Crystal, Space group, Case, Functional, Result
Pd2Ti4N3, P-3m1, "(0001) surface, slab: large", r²SCAN, E_ads(F) from r2SCAN -0.05 eV
Ca4Bi9CdSbO30, P312, -, HSE06, theoretical E_gap 2.4 eV
CaTi2Ta4N10, Cm, -, r²SCAN, theoretical E_gap 1.4 eV
Sc6Ni15Si7, "R3m, rhombohedral", -, r²SCAN, total magnetic moment per atom 0.0 μB per atom